At the r²SCAN+rVV10 level, CH2F2 adsorbed on α-cristobalite SiO2(101) with 2.4 OSiMe3 and 2.4 OH per nm² (coverage 0.61 per nm², intact) (remark: one of several forms of this termination) shows a shortest O-H···F hydrogen bond length, from surface H to acceptor F of 1.93 angstrom, a largest change in d(C–F) from the free to the adsorbed molecule of 0.017 angstrom and a largest change in d(C–H) from the free to the adsorbed molecule of -0.002 angstrom.
According to r²SCAN+rVV10, NMe3 adsorbed on hydroxylated α-Al2O3(0001), with 15.3 bridging OH per nm² (coverage 0.73 per nm², intact) has a shortest O-H···N hydrogen bond length, from surface H to acceptor N of 1.85 angstrom.
At the r²SCAN+rVV10 level, Ti(OiPr)4 adsorbed on β-Si3N4(0001) with 6.0 OH and 6.0 NH per nm² (coverage 0.67 per nm², intact) (remark: the surface is metastable, as it has a lower form) shows a shortest hydrogen bond donated by surface O-H groups, H···O distance of 1.80 angstrom, a largest change in d(Ti–O) from the free to the adsorbed molecule of -0.033 angstrom and a largest change in d(C–O) from the free to the adsorbed molecule of 0.023 angstrom.
According to r²SCAN+rVV10, SiH2Cl2 on a Si(100)-(2×1) slab whose dimers each hold one OH and one H, with all OH on the same side of the row (coverage 0.85 per nm², intact) has a shortest O-H···Cl hydrogen bond length, from surface H to acceptor Cl of 2.33 angstrom, a largest change in d(Si–Cl) from the free to the adsorbed molecule of 0.025 angstrom and a largest change in d(Si–H) from the free to the adsorbed molecule of -0.006 angstrom.
At the r²SCAN+rVV10 level, HfCp2Cl2 adsorbed on TiN(111), with a full layer of O in the places of the next N, and H on one O in three (coverage 1.08 per nm², intact) (remark: an idealized termination) shows a shortest O-H···Cl hydrogen bond length, from surface H to acceptor Cl of 2.18 angstrom, a largest change in d(Hf–Cl) from the free to the adsorbed molecule of 0.037 angstrom and a largest change in d(Hf–C) from the free to the adsorbed molecule of -0.028 angstrom.